First-principles data

CoAl [Pm-3m], in biaxial tension in (111), equal strains in the plane, free along its normal by RPBE (remark: not checked against measurements) → theoretical biaxial strength at the first true-stress peak 30.5 GPa, nominal equibiaxial strain at the stress maximum 20 %